PBEsol+SOC run on TaMnPt2 (100) [I4/mmm], film 3.9 angstroms in thickness finished: specific surface energy = 2.60 J/m^2
PBEsol run on Y2C3N6 [C2/m] finished: compression modulus = 109 GPa
AM05 run on Mg5YPt [Cmcm], substitutional Cd on the Mg site (Cd_Mg) (10-fold site), substitution level 1/30 finished: density of states within about 0.4 eV of the Fermi energy = 0.486 states/eV per atom
SG4 run on Ti8Ta6Al [R-3] finished: density of states within about 0.4 eV of the Fermi energy = 1.291 states/eV per atom
SevenNet-0 (machine-learned potential) run on Mn4Rh8Al3Si [Pm-3m] finished: Hill-averaged shear modulus G_H = 41.39 GPa, isotropic Young's modulus in the Voigt–Reuss–Hill (VRH) scheme = 116.7 GPa, highest Γ-point phonon frequency of the simulation cell = 270.4 cm⁻¹, alloy formation enthalpy from the Fm-3m parent compounds MnRh2Al and MnRh2Si = -1.109 meV/atom, Poisson's ratio (Voigt–Reuss–Hill average) = 0.410, longitudinal sound velocity v_l (polycrystalline) = 5.583 km/s
PBEsol run on ZrTi2Pt2NiGe3 [Cm] finished: longitudinal sound velocity v_l (polycrystalline) = 5.234 km/s, polycrystalline transverse sound velocity = 2.751 km/s, Debye temperature derived from elastic moduli = 355.6 K
r2SCAN run on Ba2Cu3O5 (010) [Immm], film 5.9 angstroms in thickness finished: mean NN distance = 2.036 Å, distance between the top and bottom atomic planes of the slab = 4.033 Å, minimum interatomic distance = 1.829 Å
PET-OMat-S (machine-learned potential) run on Mg2Rh [P-62m] finished: enthalpy of formation = -0.36 eV atom⁻¹